- MnP-type nickel monosilicide (space group Pnma), -3% strain along the [001] axis, no transverse cell relaxation: r²SCAN N(E) within ~0.2 eV of EF 0.231 states/eV per atom, E(ε) − E(0) 8.634 meV per atom, uniaxial normal stress (compression negative) -8.144 GPa
- Ti2TaMoSi4 (space group Pmm2): GGA-PBEsol N(E) within ~0.2 eV of EF 0.492 states/eV per atom, Voigt–Reuss–Hill shear modulus 53.87 GPa, Hill Young's modulus EH 146.3 GPa, isotropic Poisson ratio (VRH) 0.358, aggregate compressional wave velocity VP 5.992 km s⁻¹, vt (polycrystal) 2.815 km s⁻¹